Calculated properties

r2SCAN+rVV10 gives the band of the rock of CH3 bonded to C (mixed with the skeletal bend at O bonded to two Al and C; skeletal bend at Al bonded to C and three O; the 5th highest in wavenumber of 5 such; 3 modes per cell) at the reacting site after the step O-SiMe3* + [AlMe2(OiPr)]2 → O-Al2Me3(OiPr)2* + SiMe4 (earlier: SiMe3(NMe2) binds at O-H and loses NMe2 as HNMe2) on α-cristobalite SiO₂(101) surface with 4.9 single silanol groups per nm² (1.6 nm² cell) (remark: the product may have lower forms; less sure, as it couples to atoms that were held) a weight of the assigned motion in the band of 24 %.